| crystal | case | functional | mean length of the stretching bonds [Å] |
|---|---|---|---|
| hydroxylated (101) face of α-cristobalite SiO2 with 4.9 OH nm⁻² present as single silanols | band of the Si-O stretch of OH bonded to Si (mixed with the motion of the slab's own bonds; bend of OH bonded to Si; 5 modes per cell) at the reacting site before the step O-Ru(C5H5)* + HCOOH → O-Ru(O2CH)* + CpH (earlier: RuCp2 binds at O-H and loses Cp as CpH), 1.6 nm² cell | GGA-PBEsol | 1.640 |